Computed values

boron nitride (BN) (space group F-43m), boron vacancy next to interstitial hydrogen (V_B–H_i), charge -1, spin 1/2, about Cs symmetry, nucleus: H with 1 N at 1.04 Å, part of the defect, 2.09 Å from the atom with the most spin | PBEsol on HSE06 geometries | isotropic component of the ¹H hyperfine tensor 0.08 MHz | ¹H dipolar hyperfine coupling T (A∥ = a_iso + 2T) 3.74 MHz | Voronoi spin population of the atom 0.018 electrons